AsCaK (P4/nmm, #129) was studied in WC, where its formation energy equals -0.95 eV/atom.
Al3AsSb2 (P-4m2) was studied in r2SCAN meta-GGA, where its formation energy equals -0.36 eV/atom.
Within MS-B86bl, AlFeMn2 (F-43m, #216) (remark: doubtful: it includes the strain energy of another functional's geometry) is found to have a formation energy of -0.03 eV/atom.
BiSb3Se4Te2 (Cm, #8) was studied in HSE06 hybrid DFT (remark: doubtful: it includes the strain energy of another functional's geometry), where its formation energy equals -0.23 eV/atom.